Simulation summary

Ag2CdPbS4 (I-42m) was studied in DFT-PBEsol, where its G_VRH equals 13.90 GPa, its isotropic Young's modulus in the Voigt–Reuss–Hill (VRH) scheme equals 38.67 GPa, its elastic stiffness coefficient c11 equals 68.67 GPa, its elastic stiffness coefficient c12 equals 54.36 GPa, its elastic stiffness coefficient c13 equals 54.31 GPa and its elastic stiffness coefficient c33 equals 69.61 GPa.
TiW3CN3 (Pmm2) was studied in PET-OMat-S (machine-learned potential), where its G_VRH equals 216.2 GPa, its isotropic Young's modulus in the Voigt–Reuss–Hill (VRH) scheme equals 536.1 GPa, its Voigt-Reuss-Hill Poisson ratio ν_VRH equals 0.240, its isotropic aggregate VP equals 6.912 km/s, its transverse sound velocity vt of the polycrystalline aggregate equals 4.042 km/s and its Debye temperature (elastic) equals 614.3 K.
Within DFT-PBEsol, monoclinic Cs2Mg2Au2SeS3 (Cm, No. 8) is found to have a G_VRH of 10.06 GPa, an isotropic Young's modulus in the Voigt–Reuss–Hill (VRH) scheme of 26.41 GPa, a highest Γ-point phonon frequency of the simulation cell of 365.6 1/cm, a mixing energy relative to CsMgAuS2 and CsMgAuSe2 in the Cmme structure of 1.568 meV/atom, a Voigt-Reuss-Hill Poisson ratio ν_VRH of 0.313 and an isotropic aggregate VP of 2.602 km/s.
monoclinic Ag2CdSiSe3Te (Cm, No. 8) was studied in DFT-PBEsol, where its G_VRH equals 15.06 GPa, its isotropic Young's modulus in the Voigt–Reuss–Hill (VRH) scheme equals 41.19 GPa, its Voigt-Reuss-Hill Poisson ratio ν_VRH equals 0.367, its isotropic aggregate VP equals 3.550 km/s and its transverse sound velocity vt of the polycrystalline aggregate equals 1.625 km/s.
rhombohedral In4PAs2Sb (R3m, No. 160) was studied in DFT-PBEsol, where its G_VRH equals 24.47 GPa, its isotropic Young's modulus in the Voigt–Reuss–Hill (VRH) scheme equals 63.70 GPa, its elastic stiffness coefficient c11 equals 90.06 GPa, its elastic stiffness coefficient c12 equals 37.98 GPa, its elastic stiffness coefficient c13 equals 31.26 GPa and its elastic stiffness coefficient c33 equals 99.98 GPa.
W4AlGe (I422) was studied in PET-OMAD-S (machine-learned potential), where its G_VRH equals 110.9 GPa, its isotropic Young's modulus in the Voigt–Reuss–Hill (VRH) scheme equals 289.9 GPa, its elastic stiffness coefficient c11 equals 361.5 GPa, its elastic stiffness coefficient c12 equals 237.3 GPa, its elastic stiffness coefficient c13 equals 155.5 GPa and its elastic stiffness coefficient c33 equals 430.2 GPa.
Within PET-OMAD-S (machine-learned potential), rhombohedral GaAl5N5P (R3, No. 146) is found to have a G_VRH of 89.36 GPa, an isotropic Young's modulus in the Voigt–Reuss–Hill (VRH) scheme of 226.3 GPa, an elastic stiffness coefficient c11 of 297.5 GPa, an elastic stiffness coefficient c12 of 117.1 GPa, an elastic stiffness coefficient c13 of 81.29 GPa and an elastic stiffness coefficient c33 of 299.8 GPa.
Within PET-OMAD-S (machine-learned potential), monoclinic aluminium tantalate (P2/c, No. 13) is found to have a G_VRH of 100.9 GPa, an isotropic Young's modulus in the Voigt–Reuss–Hill (VRH) scheme of 261.8 GPa, a Voigt-Reuss-Hill Poisson ratio ν_VRH of 0.298, an isotropic aggregate VP of 6.842 km/s, a transverse sound velocity vt of the polycrystalline aggregate of 3.672 km/s and a Debye temperature (elastic) of 565.5 K.
Within HSEsol, tetragonal MgNbNi2 (P4/mmm, No. 123) is found to have a G_VRH of 63.68 GPa, an isotropic Young's modulus in the Voigt–Reuss–Hill (VRH) scheme of 166.5 GPa, an elastic stiffness coefficient c11 of 211.0 GPa, an elastic stiffness coefficient c12 of 115.0 GPa, an elastic stiffness coefficient c13 of 108.2 GPa and an elastic stiffness coefficient c33 of 213.4 GPa.
Within MACE-MPA-0 (machine-learned potential), monoclinic RbFeTe2 (C2/c, No. 15) is found to have a G_VRH of 4.79 GPa, an isotropic Young's modulus in the Voigt–Reuss–Hill (VRH) scheme of 12.82 GPa, a highest Γ-point phonon frequency of the simulation cell of 203.7 1/cm, a Voigt-Reuss-Hill Poisson ratio ν_VRH of 0.339, an isotropic aggregate VP of 2.046 km/s and a transverse sound velocity vt of the polycrystalline aggregate of 1.011 km/s.
Within DFT (r2SCAN), tetragonal zircon BVO is found to have a G_VRH of 37.65 GPa, an isotropic Young's modulus in the Voigt–Reuss–Hill (VRH) scheme of 102.7 GPa, an elastic stiffness coefficient c11 of 208.8 GPa, an elastic stiffness coefficient c12 of 46.93 GPa and an elastic stiffness coefficient c13 of 90.74 GPa.
Within PET-OMat-S (machine-learned potential), orthorhombic SnSi4C (Imm2, No. 44) is found to have a G_VRH of 49.13 GPa, an isotropic Young's modulus in the Voigt–Reuss–Hill (VRH) scheme of 125.0 GPa, a Voigt-Reuss-Hill Poisson ratio ν_VRH of 0.273, a theoretical Vickers hardness (Hv, empirical model) of 7.419 GPa, an isotropic aggregate VP of 6.626 km/s and a transverse sound velocity vt of the polycrystalline aggregate of 3.705 km/s.